DFT results

FeIn<sub>2</sub>O<sub>8</sub>Te (Cmmm, orthorhombic) / hybrid DFT (HSE06) / maximum magnitude of the atomic-sphere moment μ(Fe) 3.33 μB
La<sub>2</sub>STe<sub>2</sub> (Ibam, orthorhombic) / r2SCAN+rVV10 / La 5d electron count per atom (filled states) 1.8 / La 4f electron count per atom (filled states) 0.2 / centroid of the occupied La 4f PDOS (E<sub>VBM</sub> = 0) -1.57 eV / Te 5s electron count per atom (filled states) 1.7 / centroid of the occupied Te 5s PDOS (E<sub>VBM</sub> = 0) -10.24 eV / Te 5p electron count per atom (filled states) 4.6
CoNbTe2 (P21/c) / r2SCAN+rVV10 / rigidity modulus 19.0 GPa / Young's modulus E 49.7 GPa / Poisson's ratio 0.30 / theoretical density 7.42 g cm⁻³ / bulk modulus (K) 35.3 GPa / universal elastic anisotropy index 6.8
CoPd<sub>9</sub>Pt<sub>2</sub> (P4/mmm, tetragonal) / DFT (r2SCAN) / average Bader volume per Co atom 11.0 Å^3 / average Bader volume per Pd atom 14.7 Å^3 / average Bader volume per Pt atom 16.9 Å^3
InMg<sub>2</sub> (P-1, triclinic) / DFT (r2SCAN) / ħω_p (intraband, unscreened) 7.60 eV / unscreened plasma energy (minimum over polarisation directions) 7.46 eV / first (lowest) plasmon energy 11.41 eV / Q<sub>LSP</sub> (−ε′/ε″) at 633 nm 1.8 / percentage of solar radiation absorbed by an opaque slab 15 % / visible transmittance T<sub>vis</sub> at a film thickness of 10 nm 16 %
K<sub>2</sub>Li<sub>2</sub>SSe (P4mm, tetragonal) / DFT (r2SCAN) / electron effective mass for density of states calculations 0.34 m₀ / effective density of states at the conduction band edge at 300 K 5e+18 per cm³ / energy difference between the first and second conduction bands 0.89 eV / effective mass (holes) 1.5 m₀ / hole DOS effective mass 4.4 m₀ / effective DOS N<sub>v</sub> (T = 300 K) 2.3e+20 per cm³
Co<sub>4</sub>Ga<sub>2</sub>Sc<sub>3</sub> (C2/m, monoclinic) / DFT (r2SCAN) / Ga 4p electron count per atom (filled states) 2.9 / Ga 4p-band center vs. E<sub>F</sub> (occupied states) -3.04 eV
SiZnZr<sub>2</sub> (Amm2, orthorhombic) / DFT (r2SCAN) / imaginary part of the interband dielectric function at 0.5 eV 39 / imaginary part of the interband dielectric function at 0.75 eV 22 / imaginary part of the interband dielectric function at 1 eV 21 / imaginary part of the interband dielectric function at 1.25 eV 16 / imaginary part of the interband dielectric function at 1.5 eV 22 / imaginary part of the interband dielectric function at 2 eV 16
BaMgO<sub>6</sub>SrW (F-43m, cubic) / DFT (r2SCAN) / second-order elastic constant C<sub>11</sub> 239 GPa / second-order elastic constant C<sub>12</sub> 90.8 GPa / second-order elastic constant C<sub>44</sub> 97.4 GPa
Br<sub>3</sub>Yb (R-3, rhombohedral) / hybrid DFT (HSE06) / maximum magnitude of the atomic-sphere moment μ(Yb) 0.97 μB
FeNb (Pm-3m, cubic) / DFT (r2SCAN) / real part of the dielectric constant at a wavelength of 633 nm 0.87 / dielectric loss factor ε″ at 633 nm wavelength 19
Mn3(BO3)2 (Pnnm) / r2SCAN+U / separation of the two highest valence bands in the VBM spin channel 0.01 eV